First-principles data

formula & symmetry & case & theory & result \\
\hline
vanadium sulfide (V$_3$S$_2$) & No. 139 & at 1.5 GPa & r2SCAN+D3(BJ) & change in volume -2.200 % \\
Nb3Se & Pm-3n & - & HSE12s+SOC & computed band gap 0.00 eV \\